Within DFT (PBEsol), HgSnSeTe (P3m1) is found to have a mass density of 6.683 g/cc, a mean NN distance of 2.860 angstrom, a unit cell dimension a of 4.974 angstrom, a length of lattice vector c of 18.30 angstrom and an average nearest-neighbor distance at the 4-coordinate Sn site of 2.891 angstrom.
Within HSE06 hybrid DFT, La4Lu3ScO12 (P-1) is found to have a mass density of 7.636 g/cc, a mean NN distance of 2.206 angstrom, a unit cell dimension a of 5.770 angstrom, a lattice constant b of 5.960 angstrom, a length of lattice vector c of 8.331 angstrom and a mean Lu–neighbor distance (6 nearest neighbors) of 2.212 angstrom.
MgZn5Te2Se4 (Cm) was studied in r2SCAN meta-GGA, where its mass density equals 5.049 g/cc, its mean NN distance equals 2.500 angstrom, its unit cell dimension a equals 21.71 angstrom, its lattice constant b equals 4.131 angstrom, its length of lattice vector c equals 6.764 angstrom and its lattice angle β of the conventional cell equals 90.23 degrees.
Within r²SCAN+rVV10, Bi2As2STe5 (R3m) is found to have a mass density of 6.885 g/cc, a mean NN distance of 2.902 angstrom, a unit cell dimension a of 4.163 angstrom, a length of lattice vector c of 59.69 angstrom and an average nearest-neighbor distance at the 6-coordinate As site of 2.932 angstrom.